Within r2SCAN, P replacing Ca (PCa) in cubic CaF₂ (remark: this charge state isn't settled) is found to have a m_loc(P), q = 0, PAW-sphere projection of 0.45 μB, a m_loc(P), q = -2, PAW-sphere projection of 0.37 μB and a m_loc(P), q = -4, PAW-sphere projection of 0.38 μB.

Interstitial P (Pᵢ) in ordered Hf₀.₅Zr₀.₅O₂ (space group Cmmm, no. 65) was studied in r2SCAN (remark: the spin is unsure; a lower state may be missing), where its m_loc(P), q = -4, PAW-sphere projection equals -0.03 μB.